When a (10-10) slab of ZrN (zirconium(III) nitride) [P6<sub>3</sub>/mmc, No. 194] (thickness t = 8.3 Å) is calculated with PBE, the workfunction is 3.4 eV. As measured, ZrN (Fm-3m) has a work function of 3.9 eV. We ran r2SCAN on PdNiSi<sub>2</sub>(010) [Pmmn, No. 59] (thickness t = 4.9 Å) and found that its workfunction is 4.5 eV. We ran PBE on MnNi<sub>2</sub>(110) [I4/mmm, No. 139] (thickness t = 7.5 Å) and found that its workfunction is 4.4 eV. We ran PBEsol on Ti<sub>2</sub>PtNiSi<sub>2</sub>(010) [P2<sub>1</sub>/m, No. 11] (thickness t = 5.6 Å) and found that its workfunction is 4.6 eV. When the (010) surface of Hf3P2 [Pnma] (7.1 Å film) is calculated with PBEsol, the workfunction is 3.8 eV. We ran PBE on TiNiSi<sub>4</sub>(11-20) [R-3m, No. 166] (thickness t = 3.6 Å) and found that its workfunction is 4.3 eV. When the (100) surface of TaMoN [P4/nmm] (4.6 Å film) is calculated with PBE, the workfunction is 4.1 eV. We ran PBEsol on Mg<sub>3</sub>Zn<sub>2</sub>O<sub>5</sub>(100) [C2/m, No. 12] (thickness t = 8.6 Å) and found that its workfunction is 5.1 eV. We ran PBE on GeAlAsSe(110) [P4/mmm, No. 123] (thickness t = 8.2 Å) and found that its workfunction is 4.1 eV. When MnP-type platinum monosilicide(100) (thickness t = 8.4 Å) is calculated with optB88-vdW, the workfunction is 5.0 eV. Experimentally, PtSi (Pnma) has a work function of 4.97 eV. When LaNiBN(100) [P4/nmm, No. 129] (thickness t = 5.6 Å) is calculated with r2SCAN, the workfunction is 2.8 eV. When a sheet of CdI2-type platinum(IV) selenide (N = 3 layers) is calculated with LDA, the workfunction is 5.0 eV.